{"compound": "MgScRhPd", "space_group": "F-43m", "system": "(110) surface, 11.2 Å film", "method": "HSE06 hybrid DFT", "electron work function [eV]": 4.01}